Calculated properties

formula, case, functional, remark, result
a shorted capacitor of polar (Pca21) HfO2 (001) between Co-ended CoSi2(001) electrodes, "8 cation planes thick, fluorite-type CoSi2 strained to fit the film, abrupt single-domain model, polarization counted from cubic fluorite, at the interface that the polarization points toward", r2SCAN+rVV10, not checked against measurements; the electrode is strained by up to 5.6%, areal density of contacts from the film's O to the electrode's Co 7.6 per nm²; shortest length of contacts from the film's O to the electrode's Co 1.91 Å; mean length of contacts from the film's O to the electrode's Co 1.91 Å; areal density of contacts from the film's Hf to the electrode's Co 30.6 per nm²; shortest length of contacts from the film's Hf to the electrode's Co 2.89 Å; mean length of contacts from the film's Hf to the electrode's Co 3.12 Å
short-circuited capacitor of tetragonal P4mm BaTiO3(001) with Co-terminated CoAl(001) electrodes, "16 cation planes thick, ending in TiO2 below and BaO above, CsCl-type CoAl strained to fit the film, abrupt single-domain model, polarized toward the top interface, at the interface that the polarization points toward", r2SCAN+rVV10, not checked against measurements, areal density of contacts from the film's O to the electrode's Co 6.4 per nm²; shortest length of contacts from the film's O to the electrode's Co 2.07 Å; mean length of contacts from the film's O to the electrode's Co 2.07 Å; areal density of contacts from the film's Ba to the electrode's Co 31.8 per nm²; shortest length of contacts from the film's Ba to the electrode's Co 2.38 Å; mean length of contacts from the film's Ba to the electrode's Co 3.30 Å